Calculated properties

Calculations on a Zr dopant on a B site in hexagonal boron nitride (each chemical potential set to the energy per atom of the pure element) with DFT-HSE06 (remark: a hybrid suits this metal reservoir poorly; not checked against measurements) yield a defect formation enthalpy with the Fermi energy at midgap of 3.77 eV, a preferred defect charge q with the electron chemical potential at mid-gap of 1 e, a charge-state +1 formation energy (E<sub>F</sub> at the VB maximum) of 1.01 eV, a charge-state 0 formation energy (E<sub>F</sub> at the VB maximum) of 4.70 eV and a charge-state -1 formation energy (E<sub>F</sub> at the VB maximum) of 9.26 eV.
With PBE0-D3(BJ)//ωB97X-D3(BJ), we obtain for the gas-phase dissociation PbCl3 → PbCl2 + Cl (remark: not checked against measurements) a 0 K bond dissociation energy of 1.18 eV.